Calculated properties

At the RPBE on r2SCAN geometries level, a knocked-on boron atom in BN (F-43m) (PKA bonded to 4 N, 184-atom supercell, T = 0 K, recoil about 3° off [-1-1-1] and 68° from the direction to a bonded neighbor, impact parameter 0.2 Å with the N atom 4.7 Å ahead, single trajectory at a PKA energy of 61.6 eV) (remark: not checked against measurements) shows an energy stored in the relaxed damage of 14.10 eV.